PBEsol predicts that tetragonal Ba5SrLa2Cd8 (I4/mmm) has a formation enthalpy of -0.30 eV atom⁻¹. HSE06 predicts that tetragonal MnCo3Pd2Ni2 (P-4m2) (remark: doubtful: it includes the strain energy of another functional's geometry) has a formation enthalpy of -0.20 eV atom⁻¹. PET-OMAD-S (machine-learned potential) gives tetragonal Ta3MoC4 (I4/mmm) a formation enthalpy of -0.49 eV atom⁻¹. r²SCAN+rVV10 gives orthorhombic YScGaN3 (Imm2) (remark: doubtful: it includes the strain energy of another functional's geometry) a formation enthalpy of -1.43 eV atom⁻¹. AM05 gives orthorhombic Ga5Al3PSb7 (Pmm2) (remark: doubtful: it includes the strain energy of another functional's geometry) a formation enthalpy of -0.13 eV atom⁻¹. MACE-MPA-0 (machine-learned potential) gives trigonal Fe7Co3 (P3m1) a formation enthalpy of 0.12 eV atom⁻¹. MACE-MPA-0 (machine-learned potential) predicts that hexagonal Ir4Co5Ni (P-6m2) has a formation enthalpy of 0.07 eV atom⁻¹. SevenNet-l3i5 (machine-learned potential) predicts that rhombohedral W8SiC3 (R-3m) has a formation enthalpy of 0.23 eV atom⁻¹. PET-MAD-S 1.6 (machine-learned potential) predicts that tetragonal NaSr3Pd (I4mm) has a formation enthalpy of -0.21 eV atom⁻¹. WC predicts that tetragonal Cs2AgBr7 (I4/mmm) (remark: doubtful: it includes the strain energy of another functional's geometry) has a formation enthalpy of -0.98 eV atom⁻¹. GAM gives tetragonal Au2AgZn (P4/mmm) a formation enthalpy of -0.12 eV atom⁻¹. MS2 gives Mg2TiHg (P4/mmm) a formation enthalpy of -0.08 eV atom⁻¹.